Simulation summary

BeHCl [P21/c]; r2SCAN+rVV10; theoretical density: 1.73 g/cm³; formation energy with respect to competing phases: 18 meV/atom; cohesion energy: 3.39 eV per atom